Simulation summary

## Mg2MnTiN4 [P2/m]
r2SCAN meta-GGA results
V/N: 9.4 Å³/atom

## Ca2TiPt4Ga3 [P-4m2]
r2SCAN meta-GGA results
plasma frequency: 2.25 eV
root-mean-square Fermi velocity: 2.95 ×10⁵ m/s
ρλ: 31.6 ×10⁻¹⁶ Ω m²
smallest principal plasma frequency: 1.37 eV
maximum plasma energy ħω_p: 2.58 eV
ρ_0λ along the best axis: 24.6 ×10⁻¹⁶ Ω m²

## SrPdCuZn2 [Imm2]
r2SCAN meta-GGA results
ε″ (interband, 3 eV): 7.1
ε″ (interband, 5 eV): 3.0

## LiLa2ScS5 [Cmc2_1]
r2SCAN meta-GGA results
⟨q_Bader⟩(Li): 0.87 e
⟨q_Bader⟩(La): 1.93 e
⟨q_Bader⟩(Sc): 1.86 e
⟨q_Bader⟩(S): -1.32 e

## CsTlGeOSe2 [C2/m]
r²SCAN+rVV10 results
⟨q_Bader⟩(Cs): 0.82 e
⟨q_Bader⟩(Tl): 0.51 e
⟨q_Bader⟩(Ge): 1.61 e
⟨q_Bader⟩(O): -1.29 e
⟨q_Bader⟩(Se): -0.83 e

## C7H5Cl3O [P2_1/c]
r²SCAN+rVV10 results
electron effective mass m_n* (density of states): 6.4 m_e
effective conduction band density of states (300 K): 4e+20 cm⁻³
spacing of the two lowest CBs: 0.00 eV
effective hole mass: 17 m_e
m_h* (DOS): 19 m_e
effective DOS N_v (T = 300 K): 2e+21 cm⁻³

## LaPt2Ga [Pnma]
r2SCAN meta-GGA results
⟨q_Bader⟩(La): 1.70 e
⟨q_Bader⟩(Pt): -1.15 e
⟨q_Bader⟩(Ga): 0.60 e

## K2U(PO4)2 [P-3]
r²SCAN+U results
⟨q_Bader⟩(K): 0.89 e
⟨q_Bader⟩(U): 2.79 e
⟨q_Bader⟩(P): 3.87 e
⟨q_Bader⟩(O): -1.54 e

## Ti2NiRu [P4/mmm]
r2SCAN meta-GGA results
mean Bader basin volume V_Bader of Ti: 9.6 Å^3
mean Bader basin volume V_Bader of Ni: 16.5 Å^3
mean Bader basin volume V_Bader of Ru: 20.0 Å^3

## Ba2HfZrN4 [P4mm]
r2SCAN meta-GGA results
⟨q_Bader⟩(Ba): 1.39 e
⟨q_Bader⟩(Hf): 2.26 e
⟨q_Bader⟩(Zr): 2.22 e
⟨q_Bader⟩(N): -1.81 e

## LaBiSb2 [P4/mmm]
r²SCAN+rVV10 results
incompressibility: 61 GPa

## Ga2Se2S [Cc]
r²SCAN + SOC results
band gap E_g including spin-orbit coupling (r2SCAN): 1.48 eV

## Y5NiS4 [C2/m]
r2SCAN meta-GGA results
lightness in the CIE L*a*b* color space: 67
a* value: 6
b* (CIELAB color): 14
C*: 15

## Ti6ZnSb2 [P-62m]
r2SCAN meta-GGA results
Ti 3d orbital occupancy per atom: 3.0
barycentre of the filled part of the Ti 3d band referenced to the Fermi energy: -1.25 eV
Zn 3d orbital occupancy per atom: 9.9
barycentre of the filled part of the Zn 3d band referenced to the Fermi energy: -7.28 eV
Sb 5s orbital occupancy per atom: 1.5
barycentre of the filled part of the Sb 5s band referenced to the Fermi energy: -10.37 eV

## FeAs [P63/mmc]
r2SCAN meta-GGA results
(ρλ)_max (worst transport axis): 29.5 ×10⁻¹⁶ Ω m²

## Tl2Pt(CN)4 [P2_1/c]
r2SCAN meta-GGA results
convex hull distance ΔE_hull: 175 meV/atom
E_coh: 5.27 eV atom⁻¹
mass density: 5.45 g cm⁻³
spin-orbit-corrected formation energy per atom: 0.170 eV atom⁻¹
measured: Tl2Pt(CN)4 (phase not stated): density 5.44 g/cm³ (single crystal, X-ray density from cell volume, orthorhombic, X-ray diffraction)

## Na3Y(PO4)2 [C2/m]
r2SCAN meta-GGA results
valence-band separation E_v1 − E_v2: 0.04 eV

## La3Ti4O12 [Amm2]
r²SCAN+U results
(ρλ)_max (worst transport axis): 54.5 ×10⁻¹⁶ Ω m²
spin polarisation of the current: 100 %

## ZnAl2Se3S [P1]
r2SCAN meta-GGA results
incompressibility: 46 GPa

## HoGaO3 [Pnma]
r²SCAN shifted to the HSE06 gap results
n_a(589 nm): 2.01
refractive index along the b axis at 589 nm: 1.98
n_c(589 nm): 2.01

## C6H12Cl4N2O2Sn [P-1]
r²SCAN+rVV10 results
shortest N–H distance: 1.01 Å
shortest H–C distance: 1.09 Å
shortest C–O distance: 1.26 Å
shortest C–Cl distance: 1.80 Å
shortest Sn–C distance: 2.14 Å
shortest H–Cl distance: 2.26 Å

## Ca5NpN5 [C2/m]
r2SCAN meta-GGA results
formation energy: -1.26 eV atom⁻¹

## Y4InTe2Se [P2/m]
r²SCAN+rVV10 results
Y 4d orbital occupancy per atom: 2.1
barycentre of the filled part of the Y 4d band referenced to the Fermi energy: -2.93 eV
In 5s orbital occupancy per atom: 1.2
barycentre of the filled part of the In 5s band referenced to the Fermi energy: -5.68 eV
In 5p orbital occupancy per atom: 2.6
barycentre of the filled part of the In 5p band referenced to the Fermi energy: -1.36 eV

## MgCr2O6 [Amm2]
r²SCAN+U results
total magnetic moment per atom: 0.22 μB per atom